{"compound": "rubidium yttrium indium sulfide (RbY2InS4)", "space_group": "P-6m2", "system": "biaxially strained by -2% in the (11-20) plane", "method": "optB88-vdW", "energy difference ΔE with respect to the unstrained lattice [meV/atom]": 6.437, "average of the two in-plane principal stresses (tension taken as positive) [GPa]": -1.897}
{"compound": "ordered Zr0.5Ti0.5PtSi", "space_group": "P-4m2", "system": "biaxially strained by -1.5% in the (001) plane", "method": "PET-OMAD-S (machine-learned potential)", "energy difference ΔE with respect to the unstrained lattice [meV/atom]": 5.542, "average of the two in-plane principal stresses (tension taken as positive) [GPa]": -3.366}
{"compound": "ordered Ge0.3Si0.7", "space_group": "R3m", "system": "(0001)-plane biaxial strain: +1.5%, cell clamped out of plane", "method": "r2SCAN-L", "energy difference ΔE with respect to the unstrained lattice [meV/atom]": 5.256, "average of the two in-plane principal stresses (tension taken as positive) [GPa]": 3.150}
{"compound": "Hg4Se3S", "space_group": "Amm2", "system": "-4.5% uniaxial strain along [010], other dimensions held", "method": "PBEsol", "energy difference ΔE with respect to the unstrained lattice [meV/atom]": 12.14, "uniaxial normal stress (compression negative) [GPa]": -2.973}
{"compound": "VNbMoP3", "space_group": "R3", "system": "-0.8% biaxial strain in the (0001) plane", "method": "SevenNet-0 (machine-learned potential)", "energy difference ΔE with respect to the unstrained lattice [meV/atom]": 1.073, "average of the two in-plane principal stresses (tension taken as positive) [GPa]": -1.477}
{"compound": "LaPtI", "space_group": "P-3m1", "system": "+1.5% biaxial strain in the (0001) plane", "method": "r2SCAN+D3(BJ)", "energy difference ΔE with respect to the unstrained lattice [meV/atom]": 3.103, "average of the two in-plane principal stresses (tension taken as positive) [GPa]": 1.034}
{"compound": "Ra2AuInO4", "space_group": "P4/mmm", "system": "+1.5% biaxial strain in the (110) plane", "method": "PBEsol+SOC", "energy difference ΔE with respect to the unstrained lattice [meV/atom]": 4.398, "average of the two in-plane principal stresses (tension taken as positive) [GPa]": 2.586}
{"compound": "magnesium cadmium selenide (MgCd2Se3)", "space_group": "Cmc21", "system": "biaxially strained by -1% in the (001) plane", "method": "PET-OMAD-S (machine-learned potential)", "energy difference ΔE with respect to the unstrained lattice [meV/atom]": 1.353, "average of the two in-plane principal stresses (tension taken as positive) [GPa]": -0.779}
{"compound": "gallium aluminum nitride (GaAl2N3)", "space_group": "P4/nmm", "system": "biaxially strained by -1.2% in the (110) plane", "method": "r2SCAN", "energy difference ΔE with respect to the unstrained lattice [meV/atom]": 3.799, "average of the two in-plane principal stresses (tension taken as positive) [GPa]": -5.854}
{"compound": "La2Ge2Se", "space_group": "R-3m", "system": "[0001], [11-20] shear strain component = +1.5%", "method": "PET-OMat-S (machine-learned potential)", "energy difference ΔE with respect to the unstrained lattice [meV/atom]": 0.743, "shear stress [GPa]": 0.599}
{"compound": "Ga5AlP4As2", "space_group": "P3m1", "system": "+1% [11-20] uniaxial strain", "method": "r2SCAN", "energy difference ΔE with respect to the unstrained lattice [meV/atom]": 0.832, "uniaxial normal stress (compression negative) [GPa]": 1.239}
{"compound": "ordered Hg0.5Mg0.5Se", "space_group": "Pmc21", "system": "biaxially strained by +2.4% in the (001) plane", "method": "MS2", "energy difference ΔE with respect to the unstrained lattice [meV/atom]": 7.774, "average of the two in-plane principal stresses (tension taken as positive) [GPa]": 1.871}